1. C [Fd-3m], Na on C's site, charge -1, spin 1, about C2v symmetry, nucleus: C with 3 C at 1.47 Å and 1 Na at 1.93 Å, 3.09 Å from the atom with the most spin, mean of 2 alike: hybrid DFT (HSE06) isotropic ¹³C hyperfine coupling constant 12.6 MHz, b(¹³C) (where A∥ = a + 2b) 7.50 MHz, ∫(ρ↑ − ρ↓) dV over the atom's Voronoi cell 0.119 electrons, net s-electron spin within the atom's projector augmented-wave sphere 0.006 electrons, atomic p spin population ρ_p (PAW sphere) 0.079 electrons
2. 3C-SiC [F-43m], Al on Si's site next to a vacancy of C, 3C polytype, charge 0, spin 1/2, about Cs symmetry, nucleus: C with 4 Si at 1.86 to 1.89 Å, 4.88 Å from the atom with the most spin, mean of 2 alike: r²SCAN on HSE06 geometries (remark: in a test radical the isotropic part was over 25% off the all-electron value) isotropic ¹³C hyperfine coupling constant 29.8 MHz, b(¹³C) (where A∥ = a + 2b) 3.46 MHz